First-principles data

When CoNi3Cu2 (No. 156) is calculated with HSE, the D(E) averaged from about 0.2 eV below to about 0.2 eV above E_F is 0.287 states/eV per atom, the spin polarization near the Fermi level is -25.27 % and the maximum local spin moment is 2.075 μB.
When NbTa2 (No. 227) (lattice parameters set to ZrTa2 values) is calculated with DFT-LDA, the D(E) averaged from about 0.2 eV below to about 0.2 eV above E_F is 1.292 states/eV per atom.
When HfAg5 (No. 123) is calculated with HSE, the D(E) averaged from about 0.2 eV below to about 0.2 eV above E_F is 0.462 states/eV per atom.
When InB4N3As2 (No. 160) is calculated with GGA-PBEsol, the D(E) averaged from about 0.2 eV below to about 0.2 eV above E_F is 0.101 states/eV per atom.